SevenNet-0 (machine-learned potential) gives the neutral calcium vacancy (V_Ca) (12-fold site) in tetragonal Pd3Ca2Sb4 (No. 139) (36-atom cell, from the pure elements) a defect formation energy of 2.59 eV. HSE06 gives a rhombohedral Ni2FeMn(11-20) slab (No. 160) (3.7 Å film) a calculated energy gap of 0.00 eV. r2SCAN predicts that the (110) surface of Sc3PdNi2 (P4/mmm) (9.0 Å film) has a mean NN distance of 2.610 Å, an extent of the slab's atomic coordinates along the surface normal of 6.889 Å and a shortest interatomic distance of 2.490 Å. HSE06 predicts that a hexagonal NaGeP(11-20) slab (No. 186) (9.0 Å film) has an ionization potential (IP) of 4.00 eV. r2SCAN+SOC predicts that a trigonal AlAuNiZr(10-10) slab (No. 164) (3.7 Å film) has a work function of 3.82 eV. HSEsol predicts that tetragonal Ga3Au4La2Sb (No. 115) has a DOS within ~0.4 eV of E_F of 0.398 states/eV per atom. HSE12s gives B substituting for O in cubic BaFeO3 (Pm-3m) (1 in 24) a net μ_spin per cell of 35 Bohr magnetons and a maximum spin magnetic moment on a single atom of 4.176 Bohr magnetons. TPSSh predicts that monoclinic In3YZn2Ge2N8 (No. 5) (remark: doubtful: it includes the strain energy of another functional's geometry) has an alloy formation enthalpy from the I-42m parent compounds ZnY2GeN4 and ZnIn2GeN4 of -7.367 meV atom⁻¹.